Computed values

With HSE, we obtain for Mn-site Al in VMn₂PO₇ (Cm) (1 in 8) (remark: doubtful: the cell isn't fully relaxed) a computed largest E_g near the Fermi energy of 2.418 eV, a computed E_LUMO − E_HOMO of 2.418 eV, a net μ_spin per cell of 36 Bohr magnetons and a highest spin moment of any atom of 4.396 Bohr magnetons.
With GGA-PBEsol, we obtain for Pt-site Sb in PtN₂ (Pa3̄) (1 in 16) a computed largest E_g near the Fermi energy of 1.254 eV and a computed E_LUMO − E_HOMO of 0.000 eV.
Calculations on Si₄Ge₃Sn (Pmm2) with HSE06@PBE yield a computed largest E_g near the Fermi energy of 0.880 eV and a computed E_LUMO − E_HOMO of 0.880 eV.
Calculations on a neutral F vacancy (3-fold site) in BaLaF5 (C2/c) (28-atom cell) with r²SCAN yield a computed largest E_g near the Fermi energy of 5.746 eV and a computed E_LUMO − E_HOMO of 1.126 eV.
With HSE, we obtain for O-site As (next to 2 Sc and 1 Ta) in wolframite-type TaScO₄ (P2/c) (1 in 16) a computed largest E_g near the Fermi energy of 1.720 eV, a computed E_LUMO − E_HOMO of 1.720 eV, a net μ_spin per cell of 1 Bohr magnetons and a highest spin moment of any atom of 0.417 Bohr magnetons.
Calculations on a neutral O vacancy (4-fold site) in SrAuO2 (C2/m) (24-atom cell) with HSE yield a computed largest E_g near the Fermi energy of 2.200 eV and a computed E_LUMO − E_HOMO of 2.200 eV.
Calculations on a neutral vacancy on the Mo sublattice in MoYN₃ (Ama2) (30-atom cell) with PBE0-1/3 (remark: doubtful) yield a computed largest E_g near the Fermi energy of 2.539 eV.
With HSE, we obtain for neutral Ti on the Hf site in TiHf₂GeO₈ (P2/m) (24-atom cell) a computed largest E_g near the Fermi energy of 3.702 eV and a computed E_LUMO − E_HOMO of 3.702 eV.